DFT results

r2SCAN with a full core hole predicts that an O atom (neighbours Zn at 1.95 Å (which has 4 O), Zn at 1.97 Å (4 O), In at 2.13 Å (6 O), In at 2.21 Å (6 O)) in amorphous oxide with a metal composition of In:Ga:Zn = 2:1:1 (defect-free quenched configuration #5, spectral broadening 1 eV, measured ZnO peak used as the energy calibration standard) (remark: not checked against measurements; a learned potential made the glass) has an O K-edge XAS peak cross-section (1st of 2 peaks) of 1.10 Mb and an O K-edge XAS intensity at the top of peak 2 of 2 (as a cross section) of 0.92 Mb.